Calculated properties

ordered ZnS₀.₇₅Te₀.₂₅ [Cm, no. 8] | GGA-PBEsol | a-axis length: 14.51 Å | lattice constant b: 3.915 Å | lattice constant c: 6.754 Å | ρ: 4.747 g/cm3 | mean nearest-neighbour distance: 2.360 Å | interaxial angle β in the conventional cell: 117.7 °
BaMg₁₄Ga [Amm2, no. 38] | DFT-LDA | a-axis length: 10.17 Å | lattice constant b: 6.299 Å | lattice constant c: 11.59 Å | ρ: 2.449 g/cm3 | mean nearest-neighbour distance: 3.022 Å | shortest bond length from Mg to its first coordination sphere: 2.818 Å
Ca₃BN₂Br₃ [R32, no. 155] | r²SCAN | a-axis length: 16.02 Å | lattice constant c: 12.03 Å | ρ: 2.973 g/cm3 | mean nearest-neighbour distance: 2.220 Å | shortest bond length from Ca to its first coordination sphere: 2.296 Å | longest Ca–X distance (X = first-shell neighbor): 2.356 Å
ScCu₂AlO₄ [C2/m, no. 12], +0.5% (001) biaxial strain | GGA-PBEsol | a-axis length: 11.47 Å | lattice constant b: 3.041 Å | lattice constant c: 5.278 Å | ρ: 4.808 g/cm3 | mean nearest-neighbour distance: 1.878 Å | shortest bond length from Al to its first coordination sphere: 1.903 Å
Tm₅NiPb₃ [P6₃/mcm, no. 193] | GGA-PBE | a-axis length: 9.068 Å | lattice constant c: 6.583 Å
Ru₅Ir [P6̄m2, no. 187] | GGA-PBEsol | a-axis length: 2.696 Å | lattice constant c: 12.79 Å | ρ: 14.38 g/cm3 | mean nearest-neighbour distance: 2.625 Å | shortest bond length from Ru to its first coordination sphere: 2.611 Å | longest Ru–X distance (X = first-shell neighbor): 2.696 Å
ordered Ge₀.₂₅Si₀.₇₅ [P4̄m2, no. 115] | GGA-PBEsol | a-axis length: 3.880 Å | lattice constant c: 5.476 Å | ρ: 3.160 g/cm3 | mean nearest-neighbour distance: 2.366 Å | shortest bond length from Ge to its first coordination sphere: 2.391 Å | longest Ge–X distance (X = first-shell neighbor): 2.391 Å
SnWS₂Se₂ [P2/m, no. 10], at 4 GPa | rev-vdW-DF2 | a-axis length: 5.396 Å | lattice constant b: 3.420 Å | lattice constant c: 6.728 Å | ρ: 7.034 g/cm3 | mean nearest-neighbour distance: 2.489 Å | shortest bond length from S to its first coordination sphere: 2.428 Å
Mo₂As₂O [R3̄m, no. 166], +1.5% uniaxial deformation along [0001] | r²SCAN | a-axis length: 4.244 Å | lattice constant c: 19.48 Å | ρ: 5.867 g/cm3 | mean nearest-neighbour distance: 2.116 Å | shortest bond length from O to its first coordination sphere: 1.893 Å | longest O–X distance (X = first-shell neighbor): 1.893 Å
CuAl₇ [C2/m, no. 12], at 6 GPa | GGA-PBEsol | a-axis length: 9.505 Å | lattice constant b: 5.504 Å | lattice constant c: 4.726 Å | ρ: 3.594 g/cm3 | mean nearest-neighbour distance: 2.703 Å | shortest bond length from Cu to its first coordination sphere: 2.685 Å
HfNbN₂ [P6̄m2, no. 187] | GGA-PBE | a-axis length: 3.054 Å | lattice constant c: 5.563 Å | ρ: 11.06 g/cm3 | mean nearest-neighbour distance: 2.233 Å
RuCu4Al7 [Pmmm] | GGA-PBE | a-axis length: 4.218 Å | lattice constant b: 5.071 Å | lattice constant c: 9.084 Å | ρ: 4.650 g/cm3 | mean nearest-neighbour distance: 2.523 Å
ZrSnSSe₃ [P3m1, no. 156] | r²SCAN+D3(BJ) | a-axis length: 3.775 Å | lattice constant c: 12.26 Å | ρ: 5.256 g/cm3 | mean nearest-neighbour distance: 2.656 Å | shortest bond length from Se to its first coordination sphere: 2.698 Å | longest Se–X distance (X = first-shell neighbor): 2.703 Å
Cd₄SSe₂Te [Pm, no. 6], +1.5% (010) biaxial strain | GGA-PBEsol | a-axis length: 7.161 Å | lattice constant b: 4.261 Å | lattice constant c: 7.606 Å | ρ: 5.490 g/cm3 | mean nearest-neighbour distance: 2.614 Å | shortest bond length from Te to its first coordination sphere: 2.777 Å
RhCo₄ [R3̄m, no. 166], +0.5% uniaxial deformation along [0001] | GGA-PBEsol | a-axis length: 2.528 Å | lattice constant c: 30.51 Å | ρ: 9.991 g/cm3 | mean nearest-neighbour distance: 2.452 Å | shortest bond length from Co to its first coordination sphere: 2.433 Å | longest Co–X distance (X = first-shell neighbor): 2.593 Å
Sr3Ti2SnO9 [P4/mmm], +3% biaxial strain in the (001) plane | GGA-PBE | a-axis length: 4.126 Å | lattice constant c: 11.78 Å | ρ: 5.145 g/cm3 | mean nearest-neighbour distance: 2.162 Å | shortest bond length from Sn to its first coordination sphere: 2.057 Å | longest Sn–X distance (X = first-shell neighbor): 2.063 Å